First-principles data

r²SCAN+D3(BJ) gives VWS3Se [P3m1] (at 6 GPa) a calculated band gap of 0.00 eV.
DFT-r2SCAN gives CsTiI3 [P6_3/mmc] (-1% biaxial strain in the (10-10) plane) a spin polarisation near the Fermi level of 99.41 % and a largest spin moment on one atom of 1.359 μB.
DFT-HSE06 predicts that La4CuAg2In [R-3m] has a calculated band gap of 0.00 eV.
DFT-PBEsol predicts that Na3InCl6 [R-3] (remark: doubtful) has a hole mass (harmonic mean over directions) of 4.734 m_e.